Simulation summary

compound & case & functional & remark & result \\
\hline
amorphous Al$_{2}$O$_{3}$ with 7.2 OH/nm² & reaction [C4H9O3P]H* + MoCl5 → [C4H9O3P]MoCl4* + HCl at a full inhibitor layer of butylphosphonic acid (bound by BuPO3H2 + OH* → PC4H10O3* + H2O; 5.4 per nm²), 1.11 nm² supercell & rev-vdW-DF2//r²SCAN+rVV10 & not checked against measurements; a chelated product may be lower; one patch of a glass that a learned potential made; the reference layer relaxed to a lower form; the slab has a lower form & ΔE$_{rxn}$ (separated reactants → separated products) 0.54 eV \\
the reaction C2H5* → CH3* + CH2* on Co/Si-terminated CoSi(100) & - & optB88-vdW//rev-vdW-DF2 & not checked against measurements & energy change of the surface reaction, each species adsorbed on its own 0.25 eV \\